DFT results

crystal	symmetry	system	observed	functional	theoretical VBM–CBM gap [eV]
andalusite (Al2SiO5)	-	-	band gap 9.2 eV (andalusite, 300 K, normal-incidence specular reflectance)	evGW@r2SCAN	8.46
Ta7Ni	Im-3m	+0.75% biaxial strain in the (110) plane	-	r2SCAN+rVV10+SOC	0.00